compound, case, theory, remark, quadrupole coupling C_Q of ¹⁷O [MHz]
InGaZnO₄ (amorphous), "O atom (bonded to 1 Ga and 2 Zn at 1.82 to 1.98 Å), pristine structure from quench run 1", r²SCAN with semicore states, such values missed their lab check; a learned potential made the glass, 4.78